compound	symmetry	system	method	computed band gap [eV]
HfZrO4	P21/m	(010) surface, 3.6 Å film	PBE0@PBE	6.18